Simulation summary

[PBEsol+D3(BJ)] GaBP2 (R3m) (remark: doubtful: the gap is so narrow that the bands may be crossed or inverted): theoretical smallest direct gap = 1.155 eV
[DFT (PBEsol)] ZrHfCaSrO6 (#216), under 12 GPa pressure: theoretical smallest direct gap = 3.552 eV
[PBE+U] Cu2GaAlO4 (P-3m1): theoretical smallest direct gap = 3.045 eV
[HSE06 hybrid DFT] ordered ZnS0.5Se0.5 (#156), (0001) biaxial strain, ε∥ = +3%, ε⊥ = 0: theoretical smallest direct gap = 2.251 eV
[PBE+D3(BJ)] ordered In0.5Ga0.5S (#160), biaxially strained by +1% in the (0001) plane: theoretical smallest direct gap = 0.755 eV
[TPSS] Ga5AlP6 (Cm): theoretical smallest direct gap = 1.488 eV
[HSE03] Ga2MgSiO6 (#187), under 3 GPa pressure: theoretical smallest direct gap = 1.968 eV
[PBE+D3(BJ)] Li2H2OS (#6): theoretical smallest direct gap = 3.541 eV
[GW (G0W0@LDA)] Mg3P2 (P-3m1), -0.5% biaxial strain in the (0001) plane: theoretical smallest direct gap = 2.580 eV; vs measured: unstrained Mg3P2 (Ia-3): band gap = 1.6 eV (approximate value)
[PBE0@PBE] CdBrI, two-dimensional crystal, biaxial in-plane strain ε = +1.6%: theoretical smallest direct gap = 4.340 eV
[DFT (PBE)] ordered WSe0.5Te1.5 (#156): theoretical smallest direct gap = 0.884 eV
[GW (G0W0@PBE)] cubic LaAlO3 (Pm-3m): theoretical smallest direct gap = 4.799 eV; vs measured: LaAlO3 (perovskite, R-3c): band gap = 5.6 eV
[HSE06@PBE] Sn3PbBa2O9 (#123), under uniaxial strain of +3% in the [100] direction: theoretical smallest direct gap = 3.121 eV
[rSCAN] InLiCs2Cl6 (#225): theoretical smallest direct gap = 3.318 eV
[HSE06@PBE] Ge2NBr (Pmn21): theoretical smallest direct gap = 1.533 eV
[HSE06@PBE] GST124, two-dimensional crystal, uniaxial strain εxx = +2%, x ∥ shortest lattice vector: theoretical smallest direct gap = 1.133 eV